Simulation summary

Task: estimate the HSE06 on r²SCAN geometries result for a Zn atom (bonded to 5 O; 2.87 Å from the defect) at an O vacancy holding two H (charge +2; as one H on metal and a hydroxyl; the missing O was bonded to 2 Ga and 1 Zn; nearest metals Ga at 1.6 Å, Zn at 2.7 Å, Ga at 2.8 Å, Ga at 2.8 Å and Ga at 3.1 Å) in non-crystalline In–Ga–Zn oxide with [In]:[Ga]:[Zn] = 1:2:1 (remark: such values missed their lab check; a learned potential made the glass).
Answer: quadrupole coupling C_Q of ⁶⁷Zn -27.6 MHz

Task: estimate the LAK on r²SCAN geometries result for a Zn atom (bonded to 4 O; 3.68 Å from the defect) at an O vacancy (charge +2; the missing O was bonded to 2 Ga and 1 Zn; nearest metals Ga at 1.8 Å, Zn at 2.5 Å, Ga at 2.6 Å, Ga at 2.7 Å and Ga at 3.4 Å) in amorphous ternary oxide containing gallium and zinc in a mole ratio of 1 to 1 (remark: such values missed their lab check; a learned potential made the glass; includes a lasting rearrangement of the glass).
Answer: quadrupole coupling C_Q of ⁶⁷Zn -14.5 MHz

Q: What does LAK on r²SCAN geometries give for a Zn atom (bonded to 4 O; 3.81 Å from the defect) at an O vacancy (charge 0; the missing O was bonded to 2 Ga and 1 Zn; nearest metals Ga at 1.7 Å, Zn at 1.7 Å, Ga at 2.4 Å, Ga at 3.2 Å and Ga at 3.5 Å) in amorphous ternary oxide containing gallium and zinc in a mole ratio of 2 to 1 (remark: such values missed their lab check; a learned potential made the glass)?
A: The quadrupole coupling C_Q of ⁶⁷Zn is 17.0 MHz.

Task: estimate the LAK on r²SCAN geometries result for a Zn atom (bonded to 4 O at 1.92 to 2.00 Å) in amorphous ternary oxide containing gallium and zinc in a mole ratio of 1 to 2 (defect-free, quenched sample 5) (remark: such values missed their lab check; a learned potential made the glass).
Answer: quadrupole coupling C_Q of ⁶⁷Zn -14.0 MHz

Q: What does LAK on r²SCAN geometries give for a Zn atom (bonded to 4 O at 1.93 to 2.09 Å) (the lower in coupling of 2 such) in amorphous ternary oxide containing indium and zinc in a mole ratio of 1 to 2 (defect-free, quenched sample 4) (remark: such values missed their lab check; a learned potential made the glass; the sign means little, as η is near 1)?
A: The quadrupole coupling C_Q of ⁶⁷Zn is -22.1 MHz.

Task: estimate the HSE06 on r²SCAN geometries result for a Zn atom (bonded to 4 O; 3.73 Å from the defect) at an O vacancy with two H 2.1 and 4.1 Å away (charge +2; as one H on metal and a hydroxyl; the missing O was bonded to 1 In and 2 Ga; the metals nearest to the vacant site are Ga at 2.4 Å, In at 2.5 Å, Ga at 2.6 Å, In at 3.2 Å and In at 3.3 Å) in non-crystalline In–Ga–Zn oxide with [In]:[Ga]:[Zn] = 3:2:1 (remark: such values missed their lab check; a learned potential made the glass).
Answer: quadrupole coupling C_Q of ⁶⁷Zn -20.5 MHz

Task: estimate the LAK on r²SCAN geometries result for a Zn atom (bonded to 3 O; to 4 O without the defect; 1.67 Å from the defect) at an O vacancy (charge 0; the missing O was bonded to 4 Zn; nearest metals Zn at 1.7 Å, Zn at 1.7 Å, Zn at 1.8 Å, Zn at 2.4 Å and Zn at 3.2 Å) in amorphous ternary oxide containing indium and zinc in a mole ratio of 1 to 5 (remark: such values missed their lab check; a learned potential made the glass).
Answer: quadrupole coupling C_Q of ⁶⁷Zn 13.9 MHz

Task: estimate the LAK on r²SCAN geometries result for a Zn atom (bonded to 4 O; 3.14 Å from the defect) at an O vacancy with one H 2.5 Å away (charge -1; as H on metal; the missing O was bonded to 1 Ga and 3 Zn; the metals nearest to the vacant site are Ga at 1.6 Å, Zn at 1.6 Å, Zn at 1.7 Å, Zn at 2.5 Å and Ga at 3.2 Å) in amorphous ternary oxide containing gallium and zinc in a mole ratio of 1 to 5 (remark: such values missed their lab check; a learned potential made the glass; metals trap two of the electrons, and in HSE06 such forms are almost never as stable as charge +1).
Answer: quadrupole coupling C_Q of ⁶⁷Zn 15.5 MHz